DFT results

Ge3SeTe2 (I4/mmm) / HSEsol / onset of strong absorption (10 per μm): 0.765 eV / reflectance at 589 nm: 76.16 % / refractive index at 589 nm: 4.360 / extinction coefficient at 589 nm: 6.665 / refractive index at 193 nm: 1.039 / extinction coefficient at 193 nm: 1.257
YScIn2N4 (I-4m2) / PBEsol / onset of strong absorption (10 per μm): 2.512 eV / reflectance at 589 nm: 31.96 % / refractive index at 589 nm: 3.589 / extinction coefficient at 589 nm: 0.200 / refractive index at 193 nm: 1.886 / extinction coefficient at 193 nm: 1.963